Simulation summary

When a bismuth atom occupying a phosphorus lattice site in HgAsP [P3m1] (1 out of 9) is calculated with HSE06+D3(BJ), the calculated energy gap between occupied and unoccupied states is 0.162 eV.
When Sn substituting for Ge in B20 RuGe [P213] (25% Sn) is calculated with GGA-PBEsol, the calculated energy gap between occupied and unoccupied states is 0.057 eV.
We ran HSE on a neutral native selenium interstitial in yttrium zinc selenide Y4ZnSe3 [Pm-3m] (32-atom simulation cell) and found that its calculated energy gap between occupied and unoccupied states is 0.000 eV.
We ran optB86b-vdW on a neutral Si-on-As antisite in Si3As4 [P-43m] (56-atom cell) and found that its calculated energy gap between occupied and unoccupied states is 0.000 eV.
When Pb substituting for Sc in zircon-type ScVO4 [I41/amd] (25% Pb) is calculated with AM05, the calculated energy gap between occupied and unoccupied states is 0.000 eV.
We ran DD-RSH-CAM on a neutral sodium vacancy in Na2Ga2GeSe6 [Fdd2] (44-atom simulation cell) and found that its calculated energy gap between occupied and unoccupied states is 1.805 eV, its total magnetic moment per cell is 1 μ_B and its highest spin moment of any atom is 0.389 μ_B.
We ran N12 on In8PAs7 [Cm] and found that its calculated energy gap between occupied and unoccupied states is 0.000 eV.
We ran GGA-PBEsol on a sulfur atom occupying a nitrogen lattice site (site 4 of 4) in tantalum niobium vanadium nitride Ta2Nb4VN7 [P-6m2] (dopant: S, 3.57%) and found that its calculated energy gap between occupied and unoccupied states is 0.000 eV.
When a neutral scandium-on-rhodium antisite in intermetallic ScRhZn4 [F-43m] (24-atom simulation cell) is calculated with DD-r²SCANH, the calculated energy gap between occupied and unoccupied states is 0.000 eV and the highest spin moment of any atom is 0.556 μ_B.
We ran evGW@r²SCAN on a nitrogen atom occupying an oxygen lattice site in SrHOBr [C2/m] (1 out of 8) and found that its calculated energy gap between occupied and unoccupied states is 4.956 eV.
When Hg4SeTe3 [P-4m2] is calculated with r²SCAN+D3(BJ) (remark: doubtful: the k-points may have missed a band edge, or a crossing of bands), the calculated energy gap between occupied and unoccupied states is 0.024 eV.
When a neutral As-on-Ga antisite (site 1 of 4) in Ga3NAs2 [Pmm2] (24-atom cell) is calculated with PBE0 (remark: doubtful), the calculated energy gap between occupied and unoccupied states is 0.192 eV.
We ran LC-ωPBE on a neutral cadmium vacancy (site 2 of 2) in cadmium hafnium tin oxide Cd4HfSnO8 [P2/m] (28-atom simulation cell) and found that its calculated energy gap between occupied and unoccupied states is 4.683 eV.
When a gallium atom occupying a mercury lattice site in magnesium mercury zinc telluride MgHgZn2Te4 [I-4] (1 out of 4) is calculated with HSE, the calculated energy gap between occupied and unoccupied states is 0.000 eV.
We ran B3LYP on a neutral La vacancy in LaVO4 [I41/a] (48-atom cell) (remark: doubtful: the run may have ended in a false, metastable or unconverged electronic or spin state) and found that its calculated energy gap between occupied and unoccupied states is 0.000 eV.
When Sb4Te3 [R-3m] is calculated with OFR2, the calculated energy gap between occupied and unoccupied states is 0.000 eV.
We ran GW (G0W0 from r²SCAN) on an arsenic atom occupying a selenium lattice site (next to 2 Mg and 2 Zn) in Mg3Zn3S4Se2 [Cm] (1 out of 6) and found that its calculated energy gap between occupied and unoccupied states is 1.624 eV.
We ran HSE on a nitrogen atom occupying a carbon lattice site (site 4 of 4) in tantalum niobium carbide Ta7NbC4 [P3m1] (1 out of 16) and found that its calculated energy gap between occupied and unoccupied states is 0.000 eV.
We ran vdW-DF2 on In3Ga5As7Sb [P1] and found that its calculated energy gap between occupied and unoccupied states is 0.000 eV.
When a lithium atom occupying a silicon lattice site in beta-Lu2Si2O7 (1 out of 6) is calculated with DD-r²SCANH, the calculated energy gap between occupied and unoccupied states is 3.036 eV, the total magnetic moment per cell is 3 μ_B and the highest spin moment of any atom is 0.801 μ_B.
We ran vdW-DF-cx on a gold atom occupying a tin lattice site in chalcopyrite ZnSnAs2 (dopant: Au, 10%) and found that its calculated energy gap between occupied and unoccupied states is 0.000 eV.
We ran optPBE-vdW on the lanthanum cobalt chloride La4CoCl5 [C2/m] and found that its calculated energy gap between occupied and unoccupied states is 0.068 eV.
We ran TM on a phosphorus atom occupying a tellurium lattice site in lanthanum bismuth telluride LaBiTe [P4/nmm] (1 out of 8) and found that its calculated energy gap between occupied and unoccupied states is 0.000 eV.
When the lead tin selenide PbSnSe2 [R-3m] is calculated with r²SCAN, the calculated energy gap between occupied and unoccupied states is 0.072 eV.
We ran AM05 on a neutral arsenic vacancy in zinc-blende InAs (32-atom simulation cell) and found that its calculated energy gap between occupied and unoccupied states is 0.000 eV.
When a neutral aluminum vacancy (site 2 of 4) in Ga2Al4N3P3 [Cm] (48-atom simulation cell) is calculated with DFT-LDA, the calculated energy gap between occupied and unoccupied states is 0.000 eV.
When a neutral magnesium vacancy (next to 1 S and 3 Te) in Mg2Cd3S4Te [R3m] (40-atom simulation cell) is calculated with GGA-PBEsol, the calculated energy gap between occupied and unoccupied states is 0.000 eV.
When Rh substituting for Mg in antifluorite Mg2Ge [Fm-3m] (12.5% Rh) is calculated with SCAN, the calculated energy gap between occupied and unoccupied states is 0.000 eV.
We ran rev-vdW-DF2 on an arsenic atom occupying a sulfur lattice site in Sn3S2Se4 [P-3m1] (1 out of 8) (remark: doubtful: the moment doesn't fit the electron count, so bands are partly filled on this k-mesh) and found that its calculated energy gap between occupied and unoccupied states is 0.000 eV.
We ran r²SCAN on a neutral arsenic-on-indium antisite (site 5 of 7) in In7GaAs5Sb3 [R3m] (48-atom simulation cell) and found that its calculated energy gap between occupied and unoccupied states is 0.000 eV.
When an iron atom occupying a nickel lattice site in trirutile-type NiTa2O6 (1 out of 4) is calculated with HISS, the calculated energy gap between occupied and unoccupied states is 2.941 eV, the total magnetic moment per cell is 10 μ_B and the highest spin moment of any atom is 3.592 μ_B.
We ran HSE on N substituting for O (site 2 of 9) in US2O9 [P-1] (5.56% N) and found that its calculated energy gap between occupied and unoccupied states is 2.841 eV, its total magnetic moment per cell is 1 μ_B and its highest spin moment of any atom is 0.576 μ_B.